First-principles data

crystal, symmetry, method, density of states within about 0.2 eV of the Fermi level [states/eV per atom]
triclinic BiAu₅S₄, #2, DFT (PBEsol), 0.052